Computed values

## Si–B–O–N glass (26.9 at.% Si, 15.1 at.% B, 20.9 at.% O and 37.1 at.% N)
r²SCAN+rVV10 results
remark: a learned potential made the glass
Cahill minimum lattice thermal conductivity at 300 K: 1.5 W m⁻¹ K⁻¹
high-T Cahill-Watson-Pohl minimum thermal conductivity: 2.0 W m⁻¹ K⁻¹
longitudinal acoustic (LA) sound velocity v<sub>LA</sub>: 8.61 km s⁻¹
shear wave velocity: 4.87 km s⁻¹

## Si–Y–O glass (24.6 at.% Si, 10.5 at.% Y and 64.9 at.% O)
r²SCAN+rVV10 results
remark: a learned potential made the glass
c<sub>v</sub> (harmonic, 100 K): 0.234 J g⁻¹ K⁻¹
c<sub>v</sub> (harmonic, 150 K): 0.357 J g⁻¹ K⁻¹
c<sub>v</sub> (harmonic, 200 K): 0.457 J g⁻¹ K⁻¹
c<sub>v</sub> (harmonic, 250 K): 0.537 J g⁻¹ K⁻¹
c<sub>v</sub> (harmonic, 300 K): 0.603 J g⁻¹ K⁻¹
c<sub>v</sub> (harmonic, 400 K): 0.700 J g⁻¹ K⁻¹

## GeTeS glass (atomic ratio Ge:Te:S = 32:30:38)
r²SCAN+rVV10 results
remark: a learned potential made the glass
mean Born effective charge of germanium: 2.40 e
mean Born effective charge of sulfur: -1.74 e
mean Born effective charge of tellurium: -0.41 e

## amorphous Ti63Hf37 oxide
r²SCAN+rVV10 results
remark: a learned potential made the glass
Cahill minimum lattice thermal conductivity at 300 K: 1.0 W m⁻¹ K⁻¹
high-T Cahill-Watson-Pohl minimum thermal conductivity: 1.2 W m⁻¹ K⁻¹
longitudinal acoustic (LA) sound velocity v<sub>LA</sub>: 5.34 km s⁻¹
shear wave velocity: 2.81 km s⁻¹

## Si–Ca–Al–O–N glass (22.7 at.% Si, 8.7 at.% Ca, 8.3 at.% Al, 47.6 at.% O and 12.7 at.% N)
r²SCAN+rVV10 results
remark: a learned potential made the glass
c<sub>v</sub> (harmonic, 100 K): 0.255 J g⁻¹ K⁻¹
c<sub>v</sub> (harmonic, 150 K): 0.409 J g⁻¹ K⁻¹
c<sub>v</sub> (harmonic, 200 K): 0.538 J g⁻¹ K⁻¹
c<sub>v</sub> (harmonic, 250 K): 0.644 J g⁻¹ K⁻¹
c<sub>v</sub> (harmonic, 300 K): 0.731 J g⁻¹ K⁻¹
c<sub>v</sub> (harmonic, 400 K): 0.858 J g⁻¹ K⁻¹

## Al–Sr–Hf–O glass (18.4 at.% Al, 13.5 at.% Sr, 9 at.% Hf and 59.1 at.% O)
r²SCAN with HSE06's shift results
remark: a learned potential made the glass
computed E<sub>g</sub> (Tauc): 5.582 eV
n(633 nm): 1.774

## Si–Y–Al–O glass (23 at.% Si, 8.5 at.% Y, 3.9 at.% Al and 64.6 at.% O)
r²SCAN+rVV10 results
remark: a learned potential made the glass
mean Born effective charge of aluminum: 2.79 e
mean Born effective charge of oxygen: -1.79 e
mean Born effective charge of silicon: 3.23 e
mean Born effective charge of yttrium: 3.57 e

## Hf–Al–O glass (20.1 at.% Hf, 15.8 at.% Al and 64 at.% O)
r²SCAN+rVV10 results
remark: a learned potential made the glass
c<sub>v</sub> (harmonic, 100 K): 0.130 J g⁻¹ K⁻¹
c<sub>v</sub> (harmonic, 150 K): 0.203 J g⁻¹ K⁻¹
c<sub>v</sub> (harmonic, 200 K): 0.266 J g⁻¹ K⁻¹
c<sub>v</sub> (harmonic, 250 K): 0.315 J g⁻¹ K⁻¹
c<sub>v</sub> (harmonic, 300 K): 0.352 J g⁻¹ K⁻¹
c<sub>v</sub> (harmonic, 400 K): 0.401 J g⁻¹ K⁻¹

## glassy CoSiB (atomic ratio Co:Si:B = 66:20:14)
DFT (r2SCAN) results
remark: a learned potential made the glass
c<sub>v</sub> (harmonic, 500 K): 0.509 J g⁻¹ K⁻¹
c<sub>v</sub> (harmonic, 600 K): 0.519 J g⁻¹ K⁻¹

## In<sub>20.9</sub>Sn<sub>10.7</sub>Zn<sub>7.9</sub>O<sub>60.6</sub> glass
r²SCAN+rVV10 results
remark: a learned potential made the glass
mass per unit volume: 6.620 g/cm3
Young's modulus E: 112.641 GPa
average cation CN: 5.436
average bond length: 2.106 Å
formation energy per atom (E<sub>form</sub>): -1.744 eV/atom

## Nb–La–Ti–Si–O glass (18.9 at.% Nb, 5.3 at.% La, 3.7 at.% Ti, 3.1 at.% Si and 68.9 at.% O)
r²SCAN+rVV10 results
remark: a learned potential made the glass; this method failed its lab check; its conductivities tend to be low
κ<sub>AF</sub>(600 K): 0.894 W m⁻¹ K⁻¹

## Hf–Ta–Ti–O glass (16.8 at.% Hf, 9.5 at.% Ta, 5.4 at.% Ti and 68.3 at.% O)
r²SCAN with HSE06's shift results
remark: a learned potential made the glass
computed E<sub>g</sub> (Tauc): 4.445 eV
n(633 nm): 2.158